[DFT-r2SCAN] C1 S4 Sc5 [I4/m]: bare Drude plasma energy = 4.57 eV, minimum unscreened plasma energy over polarizations = 4.28 eV, lowest volume plasmon energy Ep = 12.14 eV, fraction of incident sunlight absorbed by an opaque specimen = 53 %, visible light transmittance of a 10 nm film = 75 %, width of the hyperbolic frequency range = 0.00 eV
[DFT-r2SCAN] BaPtGa4 [Cmcm]: bare Drude plasma energy = 4.51 eV, minimum unscreened plasma energy over polarizations = 3.35 eV, lowest volume plasmon energy Ep = 12.48 eV, plasmonic quality factor −ε1/ε2 at 633 nm = 0.72, fraction of incident sunlight absorbed by an opaque specimen = 30 %, visible light transmittance of a 10 nm film = 24 %